First-principles data

Calculations on the gas-phase reaction RuF3 + SiH4 → RuHF2 + SiH3F with transition-state theory on r2SCAN-D4//PBE0-D3(BJ) (remark: not checked against measurements; the reactants first form a complex; oxidative addition wasn't searched; at the collision or kT/h limit) yield a log10 of the rate per molecule in s⁻¹ under 100 Pa of the co-reactant (200 °C) of 6.9. Calculations on the gas-phase reaction BEt3 + H2S → BEt2(SH) + C2H6 with transition-state theory on CCSD(T)//PBE0-D3(BJ) (remark: not checked against measurements; the barrier from the reactants' complex may be much higher) yield a log10 of the rate per molecule in s⁻¹ under 100 Pa of the co-reactant (200 °C) of -7.3, a log10 of the rate per molecule in s⁻¹ under 100 Pa of the co-reactant (300 °C) of -5.6 and a log10 of the rate per molecule in s⁻¹ under 100 Pa of the co-reactant (400 °C) of -4.4. With transition-state theory on ωB97M(2)//PBE0-D3(BJ), we obtain for the gas-phase reaction InMe2(OiPr) + HF → InMeF(OiPr) + CH4 (remark: not checked against measurements; the barrier from the reactants' complex may be much higher) a log10 of the rate per molecule in s⁻¹ under 100 Pa of the co-reactant (200 °C) of -0.6, a log10 of the rate per molecule in s⁻¹ under 100 Pa of the co-reactant (300 °C) of 0.0 and a log10 of the rate per molecule in s⁻¹ under 100 Pa of the co-reactant (400 °C) of 0.4. Calculations on the gas-phase reaction HfCp2Me2 + H2O → HfCp2Me(OH) + CH4 with transition-state theory on ωB97M-V//PBE0-D3(BJ) (remark: not checked against measurements; the barrier from the reactants' complex may be much higher) yield a log10 of the rate per molecule in s⁻¹ under 100 Pa of the co-reactant (200 °C) of -3.1, a log10 of the rate per molecule in s⁻¹ under 100 Pa of the co-reactant (300 °C) of -2.3 and a log10 of the rate per molecule in s⁻¹ under 100 Pa of the co-reactant (400 °C) of -1.7. Calculations on the gas-phase reaction La(Me-amd)3 + H2O → La(OH)(Me-amd)2 + HMe-amd (Me-amd: N,N'-dimethylacetamidinato) with transition-state theory on ωB97M-V//PBE0-D3(BJ) (remark: not checked against measurements; the saddle lies below the separated products; the reactants first form a complex; the barrier from the reactants' complex may be much higher; at the collision or kT/h limit) yield a log10 of the rate per molecule in s⁻¹ under 100 Pa of the co-reactant (200 °C) of 7.0. With transition-state theory on ωB97M(2)//PBE0-D3(BJ), we obtain for the gas-phase reaction SiMe3(NMe2) + NH3 → SiMe2(NH2)(NMe2) + CH4 (remark: not checked against measurements; the barrier from the reactants' complex may be much higher) a log10 of the rate per molecule in s⁻¹ under 100 Pa of the co-reactant (200 °C) of -22.1, a log10 of the rate per molecule in s⁻¹ under 100 Pa of the co-reactant (300 °C) of -17.9 and a log10 of the rate per molecule in s⁻¹ under 100 Pa of the co-reactant (400 °C) of -14.9. With transition-state theory on PBE0-D3(BJ), we obtain for the gas-phase reaction Si(NCO)4 + NH3 → Si(NCO)3(NH2) + HNCO (remark: not checked against measurements; the barrier from the reactants' complex may be much higher) a log10 of the rate per molecule in s⁻¹ under 100 Pa of the co-reactant (200 °C) of -9.1, a log10 of the rate per molecule in s⁻¹ under 100 Pa of the co-reactant (300 °C) of -7.2 and a log10 of the rate per molecule in s⁻¹ under 100 Pa of the co-reactant (400 °C) of -5.9. Calculations on the gas-phase reaction MoOCl4 + H2 → Mo(O)HCl3 + HCl with transition-state theory on ωB97M(2)//PBE0-D3(BJ) (remark: not checked against measurements) yield a log10 of the rate per molecule in s⁻¹ under 100 Pa of the co-reactant (200 °C) of -10.7, a log10 of the rate per molecule in s⁻¹ under 100 Pa of the co-reactant (300 °C) of -8.1 and a log10 of the rate per molecule in s⁻¹ under 100 Pa of the co-reactant (400 °C) of -6.3.